Task: estimate the DFT-PBE result for ZrW2TaSi8 (space group C222).
Answer: density of states within about 0.4 eV of the Fermi energy 0.327 states/eV per atom

Task: estimate the DFT-r2SCAN result for orthorhombic Sn<sub>4</sub>GeSi<sub>3</sub> (space group Pmm2, No. 25) ((010) plane strained biaxially by +2.4%).
Answer: E(ε) − E(0) 12.26 meV per atom and average in-plane normal stress (+ tensile, − compressive) 2.871 GPa